Calculated properties

[rev-vdW-DF2] a 4-layer stack of MoS2 in AbA BcB CaC AbA stacking, sites lettered from the bottom, anions in capitals, doped by two symmetric gates, carriers at 300 K, atoms held fixed (remark: not checked against measurements): share of the carriers on layer 3 from the bottom with 1×10¹³ holes per cm² = 0.46, share of the carriers on layer 4 from the bottom with 1×10¹³ holes per cm² = 0.21, share of the carriers on layer 1 from the bottom with 0.3×10¹³ holes per cm² = 0.04, share of the carriers on layer 2 from the bottom with 0.3×10¹³ holes per cm² = 0.26, share of the carriers on layer 3 from the bottom with 0.3×10¹³ holes per cm² = 0.49, share of the carriers on layer 4 from the bottom with 0.3×10¹³ holes per cm² = 0.20